With r2SCAN+rVV10, we obtain for the band of the O-H stretch of hydrogen-bonded OH bonded to Si (one mode per cell) at the reacting site before the step O-HfCl3* + H2Se → O-HfCl2(SeH)* + HCl (earlier: HfCl4 binds at O-H and loses Cl as HCl) on α-cristobalite SiO2(101) with 4.9 single silanols per nm² (1.6 nm² cell) a ⟨d⟩ of the stretching bonds of 0.969 Å, a Cartesian force constant of the bonded pair projected onto the bond axis of 45.3 eV/Å² and a d(H···Cl) of 2.26 Å.